DFT results

r²SCAN+rVV10 predicts that adsorbed triethylgallium on an adsorbate-free Pd(111) surface (not dissociated, surface concentration 0.95E14 cm-2) (remark: at best metastable, as a reacted form is lower in r2SCAN+rVV10) has a shortest adsorbate–surface Ga–Pd distance of 2.60 Å, a largest Δr(Ga–C) upon adsorption of 0.032 Å and a largest Δr(C–H) upon adsorption of 0.018 Å.